Simulation summary

- Ti₃W₃Al₂C₄ (titanium tungsten aluminum carbide) in P3̄m1: PET-MAD-S 1.6 (machine-learned potential) (remark: without LO-TO splitting) top zone-centre optical mode 653 cm^-1
- ordered Sc₀.₅In₀.₅N in P3m1: PET-OMat-S (machine-learned potential) second-order elastic constant C44 85.29 GPa
- rock-salt vanadium(II) oxide, (110) plane strained biaxially by -1.5%: DFT-PBEsol density of electronic states g(E) within roughly 0.4 eV on either side of the Fermi level 0.641 states/eV per atom, highest spin magnetic moment among all atomic sites 1.769 Bohr magnetons, ΔE vs. the undeformed cell 1.964 meV per atom, ⟨σ∥⟩ (tension positive) -2.481 GPa
- Al-W-Mo compound AlW₃Mo₄ in P2, [010], [100] shear strain component = +2.4%: DFT-r2SCAN calculated band gap 0.00 eV